Calculated properties

We ran LDA on a neutral Rb-on-La antisite in Rb2LaBiSe4 (P2/m) (32-atom cell) and found that its calculated width of the largest electronic gap close to E_F is 1.681 eV and its calculated E_gap (HOMO-LUMO) is 0.000 eV.